Simulation summary

Calculations on HfTa2N (Cmc21, no. 36) with r2SCAN yield an E_form of -0.83 eV per atom.
Calculations on ordered Mg0.5Zn0.5O (C2/m, no. 12) with SevenNet-0 (machine-learned potential) yield an E_form of -2.04 eV per atom.
Calculations on Ti2Co4IrPt (P4/mmm, no. 123) with r2SCAN-L (remark: doubtful: it includes the strain energy of another functional's geometry) yield an E_form of -0.42 eV per atom.
Calculations on Sr3Ni2O5 (Immm, no. 71) with PBEsol yield an E_form of -2.09 eV per atom.
With r2SCAN+D3(BJ), we obtain for Ti2N2Se (P-3m1, no. 164) an E_form of -1.56 eV per atom.
With PBEsol, we obtain for SrAuBi (I41md, no. 109) an E_form of -0.65 eV per atom.
With PBEsol, we obtain for InGa3Al4As8 (R3m) an E_form of -0.35 eV per atom.
Calculations on Al2Ga2N2PAs (Cm, no. 8) with WC (remark: doubtful: it includes the strain energy of another functional's geometry) yield an E_form of -0.42 eV per atom.
Calculations on Ni2Fe2Co2Pd (Pm, no. 6) (ordering with Pm symmetry, 42% of pairs unlike) with HSE06 (remark: doubtful: it includes the strain energy of another functional's geometry) yield an E_form of -0.09 eV per atom.
With r2SCAN+SOC, we obtain for In4BP5 (R3m, no. 160) an E_form of -0.12 eV per atom.
Calculations on ordered Sc2S0.5Te2.5 (C2/m, no. 12) with optB88-vdW (remark: doubtful: it includes the strain energy of another functional's geometry) yield an E_form of -1.33 eV per atom.
Calculations on HfSnMnN (Cmcm) with rVV10 yield an E_form of -0.11 eV per atom.
Calculations on NiPbH6 (R-3m, no. 166) with r2SCAN yield an E_form of 0.20 eV per atom.
Calculations on CoAl2 (Fm-3m, no. 225) with PBEsol yield an E_form of -0.27 eV per atom.
With PBEsol, we obtain for Y2TiFe3Ge4 (C222) an E_form of -0.56 eV per atom.
With r2SCAN+D3(BJ), we obtain for ordered HfS1.5Se0.5 (Pm, no. 6) an E_form of -1.81 eV per atom.
Calculations on Ti4RhCu (Cmmm, no. 65) with r2SCAN yield an E_form of -0.39 eV per atom.
Calculations on Ni9ZnIn2 (P4/mmm, no. 123) with r2SCAN (remark: doubtful: it includes the strain energy of another functional's geometry) yield an E_form of -0.06 eV per atom.
Calculations on ordered Hf3Sn0.5Si0.5 (Pm-3, no. 200) with r2SCAN yield an E_form of -0.22 eV per atom.
With AM05, we obtain for AgHg2InS4 (Cm, no. 8) an E_form of -0.33 eV per atom.
With r2SCAN, we obtain for CdB2O4 (I4/m) an E_form of -2.13 eV per atom.
Calculations on ordered K0.5Na2.5As (Immm, no. 71) with BEEF-vdW yield an E_form of -0.37 eV per atom.
Calculations on ZrZnSnAl (Pmmm, no. 47) with PET-OMat-S (machine-learned potential) yield an E_form of -0.31 eV per atom.
With r2SCAN, we obtain for Cr11Si5 (Pm-3m) (remark: doubtful) an E_form of -0.10 eV per atom.
With r2SCAN, we obtain for SbIn3Se6 (P21/m, no. 11) an E_form of -0.56 eV per atom.
With rSCAN, we obtain for MgTiN2 (Pnma, no. 62) (remark: doubtful: it includes the strain energy of another functional's geometry) an E_form of -1.59 eV per atom.
With LDA, we obtain for Ir2HgGa (P42/mmc) (remark: doubtful: it includes the strain energy of another functional's geometry) an E_form of -0.08 eV per atom.
Calculations on CaLa2SiO6 (R-3, no. 148) with HSE06 yield an E_form of -3.29 eV per atom.
Calculations on Mg5Ag6Ga (Immm, no. 71) with MS0 (remark: doubtful: it includes the strain energy of another functional's geometry) yield an E_form of -0.29 eV per atom.
Calculations on LaFe4Al8 (I4/mmm, no. 139) (magnetic ordering: ferromagnetic) with PBEsol yield an E_form of -0.40 eV per atom.
Calculations on CdI2-type stannic selenide with LDA yield an E_form of -0.35 eV per atom. Measurements on it find a formation enthalpy of -124.7 kJ/mol (298 K).
Calculations on CaMg2S3 (C2/m, no. 12) with LDA (remark: doubtful: it includes the strain energy of another functional's geometry) yield an E_form of -1.83 eV per atom.